DFT results

Calculations on the reaction HCHO* → CH2* + O* on Al-terminated D023-ZrAl3(110) with harmonic transition-state theory on optB88-vdW//rev-vdW-DF2 (remark: the same calculation in rev-vdW-DF2 missed its lab check on barriers) yield a log10(kf/s⁻¹) at 200 °C of 7.0, a log10(kf/s⁻¹) at 300 °C of 8.0, a log10(kf/s⁻¹) at 400 °C of 8.7, a log₁₀(k_−1/s⁻¹), reverse step, per site with θ = 1 for each reacting adsorbate, T = 300 °C of -10.0 and a log₁₀ of the surface reaction probability per collision from the gas phase at 300 °C of 0.0.
With r2SCAN meta-GGA, we obtain for an ordinary near-interface O atom in the GeO2/Ge(001) system (0.6 Å into the amorphous GeO2 from interface 1, total charge +1, reaction: H in a bond of the channel → H on the interface's O) (remark: one path at one site in one model; an end point may not be fully relaxed; the reactants have a lower arrangement; not checked against measurements) an EFS − EIS of -1.25 eV.
Calculations on an In atom (bonded to 3 Cl, and to 2 O of the surface) of intact adsorbed InCl3 on OH-terminated amorphous HfO2 (6.7 OH nm⁻²) (adsorbate coverage of 0.84 per nm²) with r²SCAN on r²SCAN+rVV10 geometries (remark: one small patch, and a learned potential made the glass) yield an atoms-in-molecules (AIM) charge on In in the ground state of 1.79 e, a Bader atomic charge q(In) in the core-hole final state, hole charge counted of 2.19 e and a change in adsorbate Bader electron population from the ground state to the core-hole state (overestimates electron transfer) of 0.26.
With HISS, we obtain for technetium incorporated on the zirconium sublattice (Tc_Zr) in monoclinic ZrO2 (total spin moment of 3 μB in the 0 charge state and 2 μB in the -1 charge state) (remark: such values missed their lab check) a vertical luminescence energy for conduction-band electron capture, initial defect charge 0 of 0.87 eV and a vertical defect-to-conduction-band transition energy, initial charge -1 of 2.72 eV.